r²SCAN+rVV10 with independent particles and r²SCAN+rVV10's gap, where absorption reaches 1 per μm run on Na₄P₂Sr (R-3m, #166) finished: photon energy at which absorption reaches 1 per μm = 1.48 eV
an independent-particle absorption spectrum (r²SCAN, shifted to HSE06's gap) run on BNbO₄ (I4₁/amd, #141) (remark: by direct transitions alone, 0.21 eV above the indirect gap) finished: photon energy at which absorption reaches 1 per μm = 4.45 eV
r²SCAN+rVV10 with independent particles and r²SCAN+rVV10's gap, where absorption reaches 1 per μm run on Br₆Ge₂Ra (Cmmm, #65) finished: photon energy at which absorption reaches 1 per μm = 0.72 eV
r²SCAN+rVV10 with independent particles and r²SCAN+rVV10's gap, where absorption reaches 1 per μm run on In₂MgP₄Sn (P-42m, #111) (remark: by direct transitions alone, 0.15 eV above the indirect gap) finished: photon energy at which absorption reaches 1 per μm = 1.15 eV
an independent-particle absorption spectrum (r²SCAN+D4, shifted to HSE06's gap) run on Cl₉PTe (P4/n, #85) finished: photon energy at which absorption reaches 1 per μm = 2.28 eV, electronic permittivity by independent particles = 3.74, long-wave birefringence by independent particles = 0.014, long-wave refractive index by independent particles = 1.93, computed height of the onset of absorption above the band gap = 0.14 eV
r²SCAN+rVV10 with independent particles and HSE06's gap, where absorption reaches 1 per μm run on SbTeI (Pnma) (remark: by direct transitions alone, 0.26 eV above the indirect gap) finished: photon energy at which absorption reaches 1 per μm = 1.74 eV
r²SCAN+rVV10 with independent particles and HSE06's gap, where absorption reaches 1 per μm run on Li₄O₅Ta₂ (Pmma, #51) finished: photon energy at which absorption reaches 1 per μm = 1.77 eV
r²SCAN+rVV10 with independent particles and HSE06's gap, where absorption reaches 1 per μm run on In2SiS3 (P-1) (remark: by direct transitions alone, 0.30 eV above the indirect gap) finished: photon energy at which absorption reaches 1 per μm = 2.10 eV
r²SCAN with independent particles and HSE06's gap, where absorption reaches 1 per μm run on CuHfNaSe₃ (Cmcm, #63), gap: HSE06, wavelength: 589, thickness: 500 (remark: by direct transitions alone, 0.06 eV above the indirect gap) finished: photon energy at which absorption reaches 1 per μm = 1.13 eV
r²SCAN with independent particles and HSE06's gap, where absorption reaches 1 per μm run on double perovskite Ba₂MgMoO₆ (remark: by direct transitions alone, 0.32 eV above the indirect gap) finished: photon energy at which absorption reaches 1 per μm = 3.78 eV
r²SCAN+rVV10 with independent particles and r²SCAN+rVV10's gap, where absorption reaches 1 per μm run on AsCa₃Sb (R-3, #148) (remark: by direct transitions alone, 0.14 eV above the indirect gap) finished: photon energy at which absorption reaches 1 per μm = 1.84 eV
r²SCAN+rVV10 with independent particles and r²SCAN+rVV10's gap, where absorption reaches 1 per μm run on NaNbSe₂ (P6₃/mmc, #194) (remark: by direct transitions alone, 0.61 eV above the indirect gap) finished: photon energy at which absorption reaches 1 per μm = 1.31 eV
r²SCAN+rVV10 with independent particles and HSE06's gap, where absorption reaches 1 per μm run on calcium silicon nitride (CaSiN₂) (Pna2₁, #33), gap: HSE06, wavelength: 589, thickness: 500 (remark: by direct transitions alone, 0.27 eV above the indirect gap) finished: photon energy at which absorption reaches 1 per μm = 5.15 eV
an independent-particle absorption spectrum (r²SCAN, shifted to HSE06's gap) run on F₆Hg₃Si (C2/m, #12) (remark: by direct transitions alone, 0.33 eV above the indirect gap) finished: photon energy at which absorption reaches 1 per μm = 3.13 eV
an independent-particle absorption spectrum (r²SCAN, shifted to HSE06's gap) run on Ir₂Sn₂Ti₂Zn (R3m, #160) finished: photon energy at which absorption reaches 1 per μm = 1.12 eV, electronic permittivity by independent particles = 20.15, long-wave birefringence by independent particles = 0.083, long-wave refractive index by independent particles = 4.49, spread of the onset of absorption between polarisations = 0.08 eV, computed height of the onset of absorption above the band gap = 0.03 eV
r²SCAN with independent particles and HSE06's gap, where absorption reaches 1 per μm run on scandium carbodiimide (Sc₂(CN₂)₃) (C2/m, #12), gap: HSE06, wavelength: 589, thickness: 500 (remark: by direct transitions alone, 0.34 eV above the indirect gap) finished: photon energy at which absorption reaches 1 per μm = 4.37 eV
r²SCAN+rVV10 with independent particles and HSE06's gap, where absorption reaches 1 per μm run on BBaLiS₃ (P2₁/c, #14) (remark: 0.78 eV above the gap) finished: photon energy at which absorption reaches 1 per μm = 3.83 eV
r²SCAN+rVV10 with independent particles and r²SCAN+rVV10's gap, where absorption reaches 1 per μm run on Tl2Te3 (C2/c), gap: own, wavelength: 589, thickness: 500 (remark: by direct transitions alone, 0.22 eV above the indirect gap) finished: photon energy at which absorption reaches 1 per μm = 0.92 eV
r²SCAN with independent particles and HSE06's gap, where absorption reaches 1 per μm run on CsCu₃S₂ (P-3m1, #164) (remark: by direct transitions alone, 0.20 eV above the indirect gap) finished: photon energy at which absorption reaches 1 per μm = 2.89 eV
r²SCAN with independent particles and HSE06's gap, where absorption reaches 1 per μm run on Ba3SnO3Te (P63mc) (remark: 0.40 eV above the gap) finished: photon energy at which absorption reaches 1 per μm = 2.87 eV
r²SCAN with independent particles and G0W0's gap, where absorption reaches 1 per μm run on hexagonal monocalcium aluminate (remark: 0.54 eV above the gap) finished: photon energy at which absorption reaches 1 per μm = 7.89 eV
r²SCAN+rVV10 with independent particles and HSE06's gap, where absorption reaches 1 per μm run on titanite-type CaGe2O5 (C2/c) (remark: 0.42 eV above the gap) finished: photon energy at which absorption reaches 1 per μm = 5.15 eV
r²SCAN with independent particles and G0W0's gap, where absorption reaches 1 per μm run on antifluorite K2O (Fm-3m), gap: G0W0, wavelength: 589, thickness: 500 (remark: by direct transitions alone, 0.46 eV above the indirect gap) finished: photon energy at which absorption reaches 1 per μm = 4.15 eV
an independent-particle absorption spectrum (r²SCAN, shifted to HSE06's gap) run on potassium arsenide (K₃As) (P6₃/mmc, #194) (remark: by direct transitions alone, 0.13 eV above the indirect gap) finished: photon energy at which absorption reaches 1 per μm = 0.83 eV